We ran transition-state theory on RPBE on a single Au adatom on Co(0001) under 3% of biaxial tension (remark: not checked against measurements) and found that its rate per path of hopping in the easiest direction (25 °C) is 3.8e+10 s⁻¹.

When the etch step (*N)2Si(OH)2 + H2O(g) + H2O(g) → (*N)Si(OH)3 + *NH + H2O(g) (H2O breaking the Si-N back bond, with a second H2O as the proton's relay; once the site has reacted with 1 H2O) on amorphous Si$_{3}$N$_{4}$ functionalized with NH$_{2}$ (4.3/nm²) and NH (4.3/nm²) (central Si with r(Si–O) = 1.63, 1.66 Å and r(Si–N) = 1.75, 1.79 Å before reaction, scissile bond 1.75 Å, A$_{cell}$ = 1.16 nm²) is calculated with HSE06-D3(BJ)//r2SCAN+rVV10 (remark: not checked against measurements; one patch of a glass that a learned potential made; one site of one small amorphous model; the surface is metastable, as it has a lower form), the co-adsorption energy of both molecules before reaction (negative if bound) is -1.23 eV and the reaction energy (from the separated reactants to the separated products, at the best site found) is -1.15 eV.